Simulation summary

Zr₂PO in R3̄m, pressure: 7.5 GPa; GGA-PBEsol; Fermi velocity averaged over the Fermi surface 5.339 10⁵ m/s